Calculated properties

## BaCuGe3 in I4mm
SevenNet-0 (machine-learned potential) results
formation energy: -0.4 eV atom⁻¹

## La2CoNiO6 in R-3
optB88-vdW results
net magnetization: 0.2 μB/atom

## ZrGe3S2Se6 in Pm
HSE06+D3(BJ) results
cell volume per atom: 22 Å^3/atom

## orthorhombic LaYFe₂Ge₂Si₄ in Amm2, no. 38, with the lattice vectors of LaYRu₂Ge₂Si₄
r²SCAN results
avg. NN distance rNN: 2.441 Å
mean distance between the iron site and the 5 closest atoms: 2.291 Å

## tetragonal Ti₂Ni₃Al in P4/mmm, no. 123, with the lattice vectors of Ti₂Ru₃Al
HSE06 results
lowest ω_opt(Γ) (< 0 if imaginary): 83.00 1/cm

## YSc2GaN4 in Cmmm, -2.4% biaxial strain in the (001) plane
PET-OMat-S (machine-learned potential) results
remark: without LO-TO splitting
highest Γ-point phonon frequency: 621 1/cm

## monoclinic BaAgBiS₃ in P2₁/m, no. 11
PBEsol+D3(BJ) results
remark: doubtful: it includes the strain energy of another functional's geometry
formation energy: -1.0 eV atom⁻¹

## CdTiSeO6 in P312
B1WC results
calculated smallest direct gap: 3.515 eV